Calculated properties

## AgI2O6Rb [Pm]
PBEsol results
mh* (harmonic average over directions): 0.548 mₑ

## STe4Zn5 [I-4]
r2SCAN results
mh* (harmonic average over directions): 0.283 mₑ

## BiSbTe6Y2 [Pm]
GLLB-SC results
mh* (harmonic average over directions): 0.451 mₑ

## CaF6Ge [Fm-3m]
vdW-DF2 results
remark: doubtful
mh* (harmonic average over directions): 4.594 mₑ

## CdGa4P4Se [R3m]
r2SCAN results
mh* (harmonic average over directions): 0.256 mₑ

## Br3ClCsOTa [P1]
PBEsol results
remark: doubtful
mh* (harmonic average over directions): 1.597 mₑ

## Mg2S5SeZn4 [P3m1]
LDA results
mh* (harmonic average over directions): 0.416 mₑ

## AlIn5P6 [P3m1]
r²SCAN+SOC results
mh* (harmonic average over directions): 0.275 mₑ

## CdGa4P4S [R3m]
PBEsol results
mh* (harmonic average over directions): 0.231 mₑ

## Al2Ga3P2Sb3 [R3m]
MS0 results
mh* (harmonic average over directions): 0.150 mₑ

## CsKTeBr4I2 [I-4m2]
optPBE-vdW results
mh* (harmonic average over directions): 1.141 mₑ
ω_max(Γ) of the simulation cell: 180.9 cm⁻¹

## F6K3NaRb2 [C2]
r2SCAN results
remark: doubtful
mh* (harmonic average over directions): 5.129 mₑ

## Cu3LiS4Ti [P-43m]
PBEsol results
mh* (harmonic average over directions): 0.714 mₑ
GH: 28.09 GPa
Young's modulus E in the Hill approximation: 72.98 GPa
C11: 110.1 GPa
C12: 35.63 GPa

## AlInN5Sc2Y [Cm]
r²SCAN+D3(BJ) results
mh* (harmonic average over directions): 0.710 mₑ

## Fe3P2Ti2 [R3m]
r²SCAN-L results
mh* (harmonic average over directions): 0.618 mₑ

## IO6RbSr2 [R-3]
r2SCAN results
mh* (harmonic average over directions): 2.845 mₑ

## BaO3Sr2 [Cmcm]
PBEsol results
remark: doubtful
mh* (harmonic average over directions): 0.791 mₑ

## C5Sn3Ti2 [R3m]
r2SCAN results
mh* (harmonic average over directions): 0.423 mₑ

## InN2Sc [P-4m2]
rSCAN results
mh* (harmonic average over directions): 1.120 mₑ

## CdCl2H2O2Pb [P3m1]
WC results
mh* (harmonic average over directions): 1.465 mₑ
GH: 13.70 GPa
Young's modulus E in the Hill approximation: 37.82 GPa
C11: 73.66 GPa
C12: 46.36 GPa

## Cs2PtCl2Br2 [Pmm2]
HISS results
remark: doubtful
mh* (harmonic average over directions): 3.805 mₑ

## tetragonal scheelite lutetium niobate
PBEsol results
mh* (harmonic average over directions): 1.920 mₑ

## GeLi2MgS2Se2 [C2]
MS-PBEl results
remark: doubtful
mh* (harmonic average over directions): 1.606 mₑ

## K2PdF3Cl [Amm2]
mBEEF results
remark: doubtful
mh* (harmonic average over directions): 1.967 mₑ